Simulation summary

Formula & Space group & Case & measured & Functional & Remark & Result \\
\hline
tetragonal Zn$_2$CdPbSe$_4$ & I$\bar{4}$, #82 & In$_{Pb}$ defect, 1 out of 4 & - & r2SCAN meta-GGA & - & unit cell dimension a 6.138 Å; length of lattice vector c 11.69 Å; average distance from the dopant site to its 4 nearest neighbors 2.786 Å; ΔV$_{atom}$/V$_{atom}$ -0.849 % \\
cubic IrBaP & P2$_1$3, #198 & Sb$_{P}$ defect, 1 out of 16 & - & BEEF-vdW & doubtful: it includes the strain energy of another functional's geometry & energy of substitution 0.98 eV \\
orthorhombic GaInNAs & Pmm2, #25 & neutral V$_{Ga}$ defect, periodic cell with 32 atoms & - & r2SCAN meta-GGA & - & maximum host-atom displacement Δr$_{max}$ 0.498 Å \\
Rh$_3$Ru & - & (100) thin film, thickness: approx. 8 Å & - & DFT (PBEsol) & - & work function 5.22 eV \\
orthorhombic La$_6$Ba$_2$Te$_3$S$_5$ & Imm2, #44 & - & - & r2SCAN meta-GGA & - & DOS within ~0.4 eV of E$_F$ 0.491 states/eV per atom \\
AlB2-type NbB$_2$ & P6/mmm, #191 & Ba$_{Nb}$ defect, 1 out of 8 & - & r2SCAN+SOC & - & energy of substitution 7.57 eV \\
rock-salt MgSe & - & C$_{Se}$ defect, 1 out of 27 & undoped MgSe (zinc blende, F-43m): band gap 4.05 eV (300 K) & LC-ωPBE & doubtful & computed largest eigenvalue gap in the neighborhood of the Fermi level 6.351 eV; computed ε(lowest unoccupied) − ε(highest occupied) 6.351 eV \\
tetragonal Ti$_2$HfScSb$_2$ & I4mm, #107 & Ta$_{Ti}$ defect, 1 out of 10 & - & HSE06 hybrid DFT & - & DOS within ~0.4 eV of E$_F$ 0.563 states/eV per atom \\
Hf2AlGa5 & Cmmm & - & - & MACE-MPA-0 (machine-learned potential) & - & incompressibility 106 GPa \\
tetragonal Sn$_5$Ge$_7$ & P$\bar{4}$m2, #115 & Ga$_{Ge}$ defect (site 4 of 4), 1 out of 14 & - & r2SCAN meta-GGA & - & DOS within ~0.4 eV of E$_F$ 0.136 states/eV per atom \\
monoclinic InTlNa$_2$S$_4$ & P2/m, #10 & Hg$_{Tl}$ defect, 1 out of 4 & - & r2SCAN meta-GGA & - & energy of substitution 1.18 eV \\
orthorhombic CuPt$_2$Hf(001) slab & Pmmn, #59 & 9.6 Å thick & - & r2SCAN meta-GGA & - & DOS within ~0.2 eV of E$_F$ 0.337 states/eV per atom \\
Ag2LiPO4 & I-4 & - & - & PBE0 & - & computed energy band gap 3.52 eV \\
orthorhombic Cu$_2$GeSSe$_2$(100) slab & Cmc2$_1$, #36 & 17.3 Å thick & - & r2SCAN+rVV10 & - & valence band maximum below the vacuum level 4.93 eV \\
monoclinic VNb$_3$Ta$_4$C$_8$ & P2/m, #10 & neutral v$_{Ta}$ defect (site 1 of 3), periodic cell with 32 atoms & - & r2SCAN meta-GGA & - & avg. 1NN radial relaxation around the defect (+ outward, − inward) 0.065 Å; maximum host-atom displacement Δr$_{max}$ 0.137 Å \\
Ta7Nb & I4/mmm & (100) surface, 9.3 Å film & - & DFT (PBEsol) & - & computed energy band gap 0.00 eV \\
monoclinic NbTaSnO$_6$(010) slab & Cm, #8 & 5.8 Å thick & - & r2SCAN meta-GGA & - & EA 4.03 eV \\
rhombohedral Zn$_2$HgS$_3$ & R3m, #160 & - & - & HSE06 hybrid DFT & - & computed minimum vertical band gap 1.747 eV \\
V2TiMoO8 & Cmm2 & - & - & r2SCAN+rVV10 & - & formation energy from the elements -2.71 eV atom⁻¹ \\
Fe3Co4NiB4 & Cmm2 & neutral Ni-on-Fe antisite (next to 4 B, 8 Co, 2 Fe and 1 Ni), 36-atom cell, from the pure elements & - & DFT (PBEsol) & - & defect formation enthalpy ΔH$_f$ -0.04 eV \\
trigonal Nb$_2$CSe$_2$ & P$\bar{3}$m1, #164 & nanosheet, 1-layer & - & HSE06+D3(BJ) & - & DOS within ~0.2 eV of E$_F$ 0.167 states/eV per atom \\
trigonal GaInNi$_4$Zr$_2$(11$\bar{2}$0) slab & P$\bar{3}$m1, #164 & 10.4 Å thick & - & r2SCAN meta-GGA & - & DOS within ~0.2 eV of E$_F$ 0.696 states/eV per atom \\
trigonal SnAlO$_3$(10$\bar{1}$1) slab & P$\bar{3}$1m, #162 & 10.8 Å thick & - & HSE06 hybrid DFT & - & surface energy σ 1.53 J/m^2 \\
YPdTl & P31m & neutral Pd-on-Tl antisite, 27-atom cell & - & HSE06 hybrid DFT & - & DOS within ~0.4 eV of E$_F$ 0.507 states/eV per atom \\